First-principles data

crystal; space group; system; method; result; measured
MgCdZnS3; P3m1; -; PBEsol; static refractive index n(0) averaged over directions 2.326; -
rock-salt strontium sulphide; No. 225; under biaxial strain of +1.5% in the (111) plane; PBEsol; "static refractive index n(0) averaged over directions 2.194; double refraction (ne − no) -0.010"; unstrained SrS (Fm-3m): refractive index 2.11 (at 590 nm)
CaAgTeF; No. 129; -; PBEsol; static refractive index n(0) averaged over directions 2.704; -
half-Heusler titanium cobalt antimonide; -; under biaxial strain of +2.4% in the (001) plane; PBEsol; static refractive index n(0) averaged over directions 4.525; -